Computed values

With RPBE, we obtain for Zn at the Σ3 (112)[1-10] symmetric tilt grain boundary of bcc Mo (one solute atom per 0.73 nm²) (remark: only its sign in r2SCAN was checked against measurements) a Rice-Wang change in work of separation per solute atom, solute at its most stable site on either fracture surface (negative if embrittling) of -1.02 eV.
Calculations on C at the fcc Cu Σ13 (320)[001] symmetric tilt boundary (one solute atom per 0.69 nm²) with r²SCAN (remark: only its sign was checked against measurements) yield a Rice-Wang change in work of separation per solute atom, solute at its most stable site on either fracture surface (negative if embrittling) of -0.04 eV and a W$_{sep}$(segregated) − W$_{sep}$(clean), solute at the lowest-energy site on either fracture surface of -0.01 J/m^2.